Calculated properties

Crystal  Space group  System  Functional  Remark  Specific surface energy [J/m²]
Mg3N6Te2 (021) surface  C2/m, No. 12  -  r²SCAN+rVV10  -  1.48
Sr2CoTaO6  P-62c  (11-22) surface, no spin  r²SCAN  may be polar  1.80
Al2CuPN4 (103) surface  I-42m, No. 121  -  r²SCAN+rVV10  -  2.67
BiCdO2Cl  P4mm  (101) surface  r²SCAN+rVV10  -  0.61
TaNbO4  P21  (101) surface  r²SCAN  -  1.20
olivine-type GaYCaO4 (301) surface  Pnma, No. 62  -  r²SCAN  -  1.16
CaPoO3 (01-12) surface  R-3, No. 148  -  r²SCAN  -  0.49
LiRhSi2O6  C2/c  (100) surface  r²SCAN  may be polar  1.38